Ni2KSe2 in I4/mmm, no. 139 by r2SCAN -> crystallographic density D_x 5.236 g/cm^3, mean NN distance 2.562 Å, average distance from Se to its 4 nearest neighbors 2.358 Å
ordered Sc5Hf0.5Zr0.5Ag4 in I4/mmm, no. 139 by r2SCAN -> crystallographic density D_x 6.365 g/cm^3, mean NN distance 2.976 Å, cell length a 4.733 Å, lattice parameter c 36.85 Å, average distance from Hf to its 12 nearest neighbors 3.244 Å, average distance from Zr to its 12 nearest neighbors 3.244 Å